Simulation summary

When the gas-phase reaction Mg(hfac)2 → Mg(hfac) + hfac (hfac: hexafluoroacetylacetonato) is calculated with a collision-limit estimate on ωB97M-V//PBE0-D3(BJ) (remark: not checked against measurements), the log₁₀ of the upper-bound high-pressure-limit rate coefficient in s⁻¹ at 200 °C is -39.6, the log₁₀ of the upper-bound high-pressure-limit rate coefficient in s⁻¹ at 300 °C is -28.9 and the log₁₀ of the upper-bound high-pressure-limit rate coefficient in s⁻¹ at 400 °C is -21.3.

When the gas-phase reaction YCp3 → YCp2 + Cp is calculated with a collision-limit estimate on ωB97M-V//PBE0-D3(BJ) (remark: not checked against measurements), the log₁₀ of the upper-bound high-pressure-limit rate coefficient in s⁻¹ at 200 °C is -23.8, the log₁₀ of the upper-bound high-pressure-limit rate coefficient in s⁻¹ at 300 °C is -15.9 and the log₁₀ of the upper-bound high-pressure-limit rate coefficient in s⁻¹ at 400 °C is -10.4.

When the gas-phase reaction PMe2(tBu) → PMe2 + tBu is calculated with a collision-limit estimate on CCSD(T)//PBE0-D3(BJ) (remark: not checked against measurements), the log₁₀ of the upper-bound high-pressure-limit rate coefficient in s⁻¹ at 200 °C is -10.5, the log₁₀ of the upper-bound high-pressure-limit rate coefficient in s⁻¹ at 300 °C is -5.1 and the log₁₀ of the upper-bound high-pressure-limit rate coefficient in s⁻¹ at 400 °C is -1.4.

We ran a collision-limit estimate on r²SCAN-D4//PBE0-D3(BJ) on the gas-phase reaction Mn(CO)5 → Mn(CO)4 + CO (remark: not checked against measurements; a ground state's spin is unsure) and found that its log₁₀ of the upper-bound high-pressure-limit rate coefficient in s⁻¹ at 200 °C is -3.6, its log₁₀ of the upper-bound high-pressure-limit rate coefficient in s⁻¹ at 300 °C is 0.2 and its log₁₀ of the upper-bound high-pressure-limit rate coefficient in s⁻¹ at 400 °C is 2.9.